According to r²SCAN+rVV10, monoclinic FeTaTe₃ [P2₁/m, No. 11] has a density ρ of 7.69 g cm⁻³, a ΔE vs. competing phases of -9 meV/atom and an E_coh of 4.46 eV atom⁻¹. According to the study of adsorption in HSE06+D4 (starting from r²SCAN's structures), the (100) surface of lautite (CuAsS) [Pnma, No. 62] has a ΔE_S* (HSE06+D4) of 0.53 eV. According to r2SCAN meta-GGA, tetragonal ZrCoSiH [P4/nmm, No. 129] has an average volume per atom of 11.5 A^3/atom. At the r2SCAN meta-GGA level, Ta11NbN12 [R32] shows an average volume per atom of 10.8 A^3/atom.